DFT results

At the rSCAN level, a diamond cubic Si(111) slab (6.3 Å layer with hydrogen surface passivation) (remark: doubtful: it includes the strain energy of another functional's geometry) shows a surface formation energy with respect to the bulk and H2 molecules of 0.095 J m-2.
According to DFT (PBEsol), a Ti2AgCu(110) slab (P4mm) (8.9 Å thick film) has a workfunction of 4.4 eV.